First-principles data

Cu4Se3 [Fd-3m] | r2SCAN meta-GGA | interband ε2 (3 eV): 4.9 | interband ε2 (5 eV): 7.5
Fe2Pt5Ga [Pbam] | r2SCAN meta-GGA | calculated band gap with spin-orbit coupling: 0.00 eV
Ca4ScGa5 [P4/mmm] | r2SCAN meta-GGA | absorption of a small sphere in water (400 to 700 nm): 21 μm²/μm³ | absorption of a small sphere in water (700 to 1350 nm): 6.2 μm²/μm³
LaMgIr4 [F-43m] | r2SCAN meta-GGA | reflectance (450 nm): 72 % | reflectance (550 nm): 63 % | reflectance (633 nm): 68 % | reflectance (650 nm): 67 %
Al2SbSe4 [P4/nnc] | r2SCAN+rVV10 | bulk modulus: 27 GPa
Y2ScAg3 [P4/mmm] | r2SCAN meta-GGA | interband ε2 (0.5 eV): 69 | interband ε2 (0.75 eV): 50 | interband ε2 (1 eV): 17 | interband ε2 (1.25 eV): 9.2 | interband ε2 (1.5 eV): 7.4 | interband ε2 (2 eV): 6.2
Pd5Zn2P [Pbam] | r2SCAN meta-GGA | states at the Fermi level per eV per atom of its element (Pd 4d): 0.24 | states at the Fermi level per eV per atom of its element (Zn 3d): 0.003 | states at the Fermi level per eV per atom of its element (P 3p): 0.41
MnPd5Zn6 [Immm] | r2SCAN meta-GGA | resistivity times mean free path along worst axis: 20.8 ×10⁻¹⁶ Ω m² | spin polarisation of current: 43 %
BaEuAg2S2F2 [P4mm] | r2SCAN meta-GGA | absorption of a small sphere in water (400 to 700 nm): 2.3 μm²/μm³ | absorption of a small sphere in water (700 to 1350 nm): 1.6 μm²/μm³
YCuS2 [P2/m] | r2SCAN meta-GGA | field gradient Vzz (Cu): 1.08 ×10²¹ V/m² | field gradient's asymmetry (Cu): 0.34 | quadrupole coupling size (Cu): 5.75 MHz | highest NQR line (Cu): 2.93 MHz
Eu2(CN2)Br2 [C2/m] | r2SCAN meta-GGA | site moments (Eu): 6.79 μB
NaNpTiO5 [C2/c] | r2SCAN meta-GGA | energy above hull: 79 meV/atom | cohesive energy: 6.08 eV/atom | density: 5.07 g/cm³ | formation energy with spin-orbit coupling: -3.058 eV/atom
C8H9F8N4NiSb [P4/nmm] | r2SCAN+rVV10 | nearest neighbours (C–H): 1.08 Å | nearest neighbours (H–F): 1.13 Å | nearest neighbours (C–N): 1.34 Å | nearest neighbours (Sb–F): 1.88 Å | nearest neighbours (Ni–F): 2.06 Å
Mo2Si [I4/mcm] | r2SCAN meta-GGA | resistivity times mean free path along worst axis: 14.1 ×10⁻¹⁶ Ω m²
Sc2HfNi [Cmcm] | r2SCAN meta-GGA | resistivity times mean free path along worst axis: 28.6 ×10⁻¹⁶ Ω m²
Sc3Pt4Si4 [Immm] | r2SCAN meta-GGA | reflectance (450 nm): 43 % | reflectance (550 nm): 49 % | reflectance (633 nm): 50 % | reflectance (650 nm): 49 %